Task: estimate the RPBE//rev-vdW-DF2 result for the reaction RuCp2* → Ru(Cp)* + (Cp)* on Ru(0001) precovered with 7.5 NH per nm² (lateral cell area: 1.59 nm²) (remark: the barrier may be too high, as the path starts above the reactants' lowest state; DFT didn't follow the whole path; the reactant is unbound in this method, so this means little).
Answer: forward activation barrier from the adsorbed reactant 2.90 eV

Q: What does binary-encounter-Bethe (BEB) theory on Hartree-Fock orbitals with an ωB97M-V threshold give for gaseous Mo(C6H6)(CO)2 (name: (benzene)dicarbonylmolybdenum) (remark: not checked against measurements; Hartree-Fock's electronic state may differ from DFT's)?
A: The ⟨σ_ion v⟩ for Maxwellian electrons at kT_e = 2 eV is 1.8e-15 m³/s, the ⟨σ_ion v⟩ for Maxwellian electrons at kT_e = 3 eV is 9.1e-15 m³/s, the ⟨σ_ion v⟩ for Maxwellian electrons at kT_e = 5 eV is 4.2e-14 m³/s and the ⟨σ_ion v⟩ for Maxwellian electrons at kT_e = 10 eV is 1.8e-13 m³/s.

Q: What does r²SCAN+rVV10 give for an m-HfO2 (100) slab in vacuum (P21/c, 6 cation layers) (surface loading of 1 HCl for every 27 Å² of each face) (remark: not checked against measurements; sensitive to the arrangement of H)?
A: The absolute vacuum-level difference between the two surfaces is 0.01 eV and the ionisation potential shift relative to the clean slab (measured from the bulk valence band maximum, averaged over the two faces) is 0.77 eV.

Q: What does ωB97M-V/SMD//B3LYP-D4 give for the aqueous cleavage of the Ge-Si bond of Ge(SiH3)2F-SiH3 (a cluster model of SiGe) by HF2⁻ (3 further explicit waters, etchant at 1 mol/L, direct path with no adduct) (remark: this method missed its lab check; the change with temperature is unreliable; ωB97M-V's barriers for Ge and SiGe are far above those from measured etch rates)?
A: The ΔG‡ at 80 °C (maximum rise in G from the reactants or any prior minimum) is 152.1 kJ mol⁻¹ and the log10 of the Eyring rate constant per bond (s⁻¹) at 80 °C and 1 M etchant is -9.6.

Task: estimate the LAK on r²SCAN geometries result for a Ga atom (bonded to 4 O; 3.14 Å from the defect) at interstitial H (charge -1; as a hydroxyl; nearest metals Ga at 2.4 Å, Zn at 2.6 Å, In at 2.7 Å, In at 2.7 Å and Zn at 3.0 Å) in a-In–Ga–Zn–O with cation ratio In:Ga:Zn = 1:3:6 (remark: such values missed their lab check; a learned potential made the glass; metals trap two of the electrons, and in HSE06 such forms are almost never as stable as charge +1).
Answer: ⁷¹Ga QCC (C_Q) 21.2 MHz

Q: What does hybrid DFT (HSE06) give for the H interstitial near the interfaces of a HfO2/SiO2/Si(001) gate stack (6.5 Å into Si, measured from interface 1, the upper (001) Si face in contact with SiO2, 2 Si bonds (q = +1), 1 Si bonds (q = -1)) (remark: one site in one model; a metastable level; this method missed its lab check; includes rebonding)?
A: The unrelaxed charge transition level (-1 → 0, initial-state geometry) with respect to the valence band top of Si is 0.32 eV, the ionic relaxation energy in charge state 0 after a vertical transition from charge state -1 is 0.36 eV and the mass-weighted displacement ΔQ between charge states 0 and -1 is 5.0 amu^½ Å.

Q: What does ωB97X-D3(BJ) give for gaseous PH(iPr) (name: hydrido(isopropyl)phosphorus)?
A: The Hirshfeld charge of the phosphorus atom is 0.05 e, the Hirshfeld partial charge on the terminal hydrogen bound to the central phosphorus is -0.01 e, the net charge on the isopropyl ligand from Hirshfeld population analysis is -0.04 e, the P Hirshfeld spin population is 0.86, the net Hirshfeld spin population at the lone H ligand of the central P is 0.03 and the Hirshfeld spin population on the isopropyl ligand is 0.11.

Q: What does r²SCAN+rVV10 give for one Bi atom on suspended single-layer 1H-MoTe2 with two vertically aligned Te vacancies, one per face (relaxed adsorption geometry) (remark: this method missed its lab check)?
A: The vertical distance from the sheet midplane is 2.25 angstrom.